When the asymmetric 46.4° grain boundary (12 -11 5)/(16 -3 -5) (Σ29) in CsCl-type RhAl is calculated with r2SCAN, the site-to-nucleus distance of the largest interstitial site is 2.10 angstrom.

When the Σ5 (430)/(100)[001] asymmetric tilt grain boundary in diamond-cubic Ge is calculated with r2SCAN, the site-to-nucleus distance of the largest interstitial site is 2.65 angstrom.

When the (111)[1-10] symmetrical tilt grain boundary in C11b WSi2 is calculated with r2SCAN, the site-to-nucleus distance of the largest interstitial site is 2.23 angstrom.

When the Σ11(113)[1-10] STGB in bcc Fe is calculated with r2SCAN (remark: r2SCAN probably overstates its magnetism), the site-to-nucleus distance of the largest interstitial site is 1.92 angstrom.